## Ti₄N₂AsSb (space group P6̄m2)
SevenNet-l3i5 (machine-learned potential) results
remark: doubtful: it relaxed to a cell whose proportions differ from the given one's by over 8%
lowest Γ-point phonon frequency excluding acoustic modes (imaginary reported as negative): 57.88 cm-1